Calculated properties

## Zr dopant on the Hf site at the 180° (110) domain wall in orthorhombic Pca2_1 HfO2, tetragonal order reversed, polar layers in registry, q = 0 e, defect site (0, 0, 0) referred to the non-polar parent cell, 1 defect / 73 Å² of wall
LDA on r2SCAN+rVV10 geometries results
remark: not checked against measurements
defect–wall interaction energy, with attraction counted as positive: 0.001 eV
absolute energy difference between the two domains: 0.000 eV

## corundum (Al2O3), hydrogen–hafnium complex (H_i–Hf_Al), charge +1, spin 1/2, about C1 symmetry, nucleus: O with 3 Al at 1.86 to 1.99 Å, 1 Hf at 2.00 Å and 1 H at 2.10 Å, 2.1 Å from the atom with the most spin, mean of 2 alike
HSE06 results
remark: this charge is never the stable one; the sign means little, as η is near 1
¹⁷O quadrupolar coupling constant CQ: 2.26 MHz
asymmetry of the EFG tensor: 0.91

## gas-phase dissociative ionization e⁻ + RhCp(vtms)(CO) → RhCp(vtms) + CO⁺ + 2 e⁻, vtms: vinyltrimethylsilane
ωB97M-V//ωB97X-D3(BJ) results
remark: not checked against measurements
reaction threshold energy from thermochemistry at 0 K: 15.77 eV

## gaseous GeF4(OMe2), name: (dimethyl ether)tetrafluorogermanium
binary-encounter-Bethe (BEB) theory on G0W0 levels//ωB97X-D3(BJ) results
remark: not checked against measurements
E(σ_max) for electron-impact ionization: 100 eV

## Ge(001)-(2×1):Cl, neutral Te atom on Ge's site, 1.28 nm² slab cell
r2SCAN+rVV10 results
remark: includes a rearrangement of the surface
average Te–host bond length, third atomic layer, beneath a dimer row: 2.66 Å

## gallium zinc oxide (amorphous, 1 Ga per 1 Zn), O atom (neighbours Ga at 1.88 Å (which has 5 O), Ga at 1.89 Å (4 O), Zn at 1.95 Å (5 O), Zn at 2.47 Å (5 O)), undefected host, quenched structure no. 7, broadening width 1 eV, energies corrected to reproduce the experimental peak in ZnO
r2SCAN with half a core hole results
remark: such values missed their lab check; a learned potential made the glass
rising-edge energy at 0.25 Mb in the O K-edge absorption spectrum: 532.26 eV
normalized first moment of the O K-edge XAS spectrum over 528–548 eV: 539.43 eV
O K-edge NEXAFS peak position (1st of 2): 534.6 eV
E_peak (O K-edge XAS, 2nd of 2 peaks): 540.3 eV

## monoclinic HfO2, titanium–magnesium complex (Ti_Hf–Mg_Hf), overall spin moment 0 μB when the defect charge is 0, 1 μB when it is -1, metastable arrangement when it is -1
r2SCAN results
remark: one charge is never the lowest (negative U); one vibration describes it poorly; such values missed their lab check
effective vibrational quantum ħΩ at charge 0 along the generalized coordinate Q between charge states 0 and -1: 72 meV
Huang–Rhys factor in charge state -1, starting from the geometry of charge state 0: 90
effective vibrational quantum ħΩ at charge -1 along the generalized coordinate Q between charge states 0 and -1: 33 meV

## MoBr4 + H2O2 → Mo(OOH)Br3 + HBr TS (protolysis, gas phase), triplet pathway
ωB97X-D3(BJ) results
r(Mo–Br) for the bond being broken: 2.71 Å
Mayer bond order of the scissile molybdenum–bromine bond: 0.57
r(H–O) for the bond being broken: 1.39 Å
Mayer bond order of the scissile hydrogen–oxygen bond: 0.26
r(Mo–O) for the bond being formed: 2.04 Å
Mayer bond order of the forming Mo-O bond: 0.93

## reaction AlH3(N(CH3)3)* → AlH2(N(CH3)3)* + H* on Al/Sc-terminated Al3Sc(111) precovered with 2.5 (MeCp) per nm², simulation cell of 2.03 nm² in the surface plane
r2SCAN+rVV10//rev-vdW-DF2 results
remark: the same calculation in rev-vdW-DF2 missed its lab check on clean surfaces' barriers; the surface itself rearranges; may include a further rebuilding of the surface
TS energy vs. gas-phase reactant: -0.70 eV

## amorphous SiO2 with 4.1 OH/nm², band of the Si-O stretch of O bonded to Mo and Si (mixed with the antisymmetric Mo-O stretch of O bonded to Mo and Si; one mode per cell) at the reacting site after the step O-H* + O-MoOCl3* → (O)2MoOCl2* + HCl (earlier: MoOCl4 binds at O-H and loses Cl as HCl), lateral cell size 1.5 nm²
rev-vdW-DF2 results
remark: not checked against measurements; one small patch, and a learned potential made the glass; the product may have lower forms
infrared intensity per cell for polarization perpendicular to the surface: 36 km/mol

## clean Al(110) surface after addition of 8.9 Br/nm², recoil ejection of AlBr2 from the surface, centre-of-mass kick of 2.983 eV on AlBr2 along the outward normal, anchored by 2 Al-Br bonds, Al 1.16 Å under the highest atom, 0.90 nm² cell, 0 K, one trajectory, fragment defined as the kicked atoms plus attached ligands, excluding any that came off
r2SCAN molecular dynamics results
kinetic energy associated with the fragment's normal velocity at 31.23 fs: 2.35 eV
kinetic energy associated with the fragment's normal velocity at 66.3 fs: 1.30 eV
kinetic energy associated with the fragment's normal velocity at 128.63 fs: 0.27 eV

## wurtzite GaN, vacancy–tin complex (Va_N–Sn_Ga), +1 charge state, S = 1/2, symmetry close to C1
r2SCAN on HSE06 geometries results
total spin-up minus spin-down population of the Ga atoms: 0.51 electrons
total spin-up minus spin-down population of the N atoms: 0.38 electrons
total spin-up minus spin-down population of the Sn atoms: 0.11 electrons